According to DFT-HSE06, the (110) surface of FeBiO4 in I41md (4.8 Å film) has an electron affinity χ of 5.7 eV.

At the DFT-PBEsol level, the (0001) surface of MgMn2F6 in R-3 (20.3 Å film) (remark: doubtful: the cell's symmetry or starting geometry may have kept it from a lower structure) shows an electron affinity χ of 4.3 eV.

At the DFT (LDA) level, the (11-20) surface of Li2BaSrBi2 in P-3m1 (4.9 Å film) shows an electron affinity χ of 2.1 eV.

At the HISS level, the (010) surface of Pb6Se5Te in C2/m (13.1 Å film) shows an electron affinity χ of 3.5 eV.

According to r2SCAN+rVV10, the (010) surface of CuZnGaSe3 in Cm (5.9 Å film) has an electron affinity χ of 4.0 eV.

According to DFT-PBEsol, the (11-20) ULa₂O₆ surface in P-3m1, No. 164 (5.9 Å slab) has an electron affinity χ of 3.8 eV.

At the DFT-r2SCAN level, the (010) Sr₂Bi₂O₂S₃ surface in C2/m, No. 12 (7.9 Å slab) shows an electron affinity χ of 2.5 eV.

At the DFT-r2SCAN level, the (010) InGaAl₃Sb₅ surface in Cm, No. 8 (6.6 Å slab) shows an electron affinity χ of 4.7 eV.

At the DFT-r2SCAN level, the (010) surface of Ca3Zn2As4 in C2/m (8.2 Å film) shows an electron affinity χ of 3.6 eV.

According to SCAN+rVV10, an atomically thin sheet of W₂Mo₃S₂Se₈ has an electron affinity χ of 3.8 eV.

At the HISS level, an atomically thin sheet of Hf₂PtSe₄Te₂ in Cm, No. 8 (1L) (remark: doubtful) shows an electron affinity χ of 4.4 eV.

At the HSE12 level, the (100) RbCa₂Cl₅ surface in Immm, No. 71 (4.2 Å slab) shows an electron affinity χ of 1.5 eV.